{"compound": "LaY3Ag4O4", "space_group": "I4mm", "system": "-1% biaxial strain in the (100) plane", "method": "PBEsol", "electronic density of states near the Fermi level (within about 0.4 eV) [states/eV per atom]": 0.216, "E(ε) − E(0) [meV/atom]": 2.095, "mean in-plane stress σ∥ (positive = tensile) [GPa]": -1.723}
{"compound": "monoclinic Nb₈CuNi₃ intermetallic", "space_group": "#12", "method": "PBEsol", "electronic density of states near the Fermi level (within about 0.4 eV) [states/eV per atom]": 0.783, "shear modulus (VRH average) [GPa]": 69.47, "E_Hill [GPa]": 186.1, "νH": 0.340, "polycrystalline P-wave velocity [km/s]": 5.645, "shear sound speed (polycrystalline) [km/s]": 2.782}
{"compound": "trigonal Al₄Ga₂N₅P", "space_group": "#156", "method": "r2SCAN", "electronic density of states near the Fermi level (within about 0.4 eV) [states/eV per atom]": 0.042}
{"compound": "tetragonal Fe₅Sn₇ intermetallic", "space_group": "#107", "method": "LDA", "electronic density of states near the Fermi level (within about 0.4 eV) [states/eV per atom]": 0.902, "degree of spin polarisation around EF [%]": -34.69, "maximum local spin moment [μ_B]": 1.842}
{"compound": "tetragonal FeBiO₄ (iron bismuth oxide)", "space_group": "#88", "method": "PBEsol", "electronic density of states near the Fermi level (within about 0.4 eV) [states/eV per atom]": 0.426, "degree of spin polarisation around EF [%]": 53.55, "shear modulus (VRH average) [GPa]": 34.88, "E_Hill [GPa]": 95.51, "single-crystal elastic constant C11 [GPa]": 185.7, "single-crystal elastic constant C12 [GPa]": 144.4}
{"compound": "trigonal As₂B₇InP₆", "space_group": "#156", "system": "(0001) biaxial strain, ε = -0.8%", "method": "r²SCAN+D3(BJ)", "electronic density of states near the Fermi level (within about 0.4 eV) [states/eV per atom]": 0.101, "E(ε) − E(0) [meV/atom]": 2.289, "mean in-plane stress σ∥ (positive = tensile) [GPa]": -3.199}
{"compound": "Ti2Si2MoC5", "space_group": "P3m1", "system": "P3m1 order with 12% unlike pairs", "method": "PBEsol", "electronic density of states near the Fermi level (within about 0.4 eV) [states/eV per atom]": 0.323, "relative energy taking the P3m1 atomic ordering with 25% unlike-species pairs as zero [meV/atom]": 11.97}
{"compound": "Mg3Hg3Se5Te", "space_group": "C2/m", "method": "r2SCAN", "electronic density of states near the Fermi level (within about 0.4 eV) [states/eV per atom]": 0.222}